Computed values

CuFeSb₆ (space group C2/m) was studied in r²SCAN, where its N(EF) with SOC equals 0.34 per eV per atom.
Within r²SCAN, AgAu₃La₃ (space group Imm2) is found to have a N(EF) with SOC of 0.68 per eV per atom.